* β-gallium sesquioxide, complex formed by nitrogen at the oxygen position and zinc at the gallium position, charge +2, spin 1, on the Ga site with 4 O at a mean 1.84 Å and the O site with 3 Ga at a mean 1.91 Å, about C1 symmetry, nucleus: Ga with 5 O at 1.89 to 2.04 Å, 2.44 Å from the atom with the most spin: DD-PBE0 on HSE06 geometries (remark: the ground state is unsure; the isotropic part lacks core polarization) isotropic hyperfine parameter a(⁶⁹Ga) -14.3 MHz, Ga-69 dipolar hyperfine constant A_dip (A∥ = A_iso + 2A_dip) 3.77 MHz
* S out-diffusion at the Ru(0001) surface, S at 1.7 atoms/nm², initial state the most stable site 2.15–4.3 Å beneath the surface, final state the most stable surface site: RPBE on rescaled rev-vdW-DF2 geometries (remark: not checked against measurements; metastable, as a structure with a displaced host atom lies lower; the saddle leads to a state with a displaced host atom; not the effective barrier, as the route passes a lower minimum that would trap the atom) energy of the saddle point relative to the starting site, without zero-point energy 0.10 eV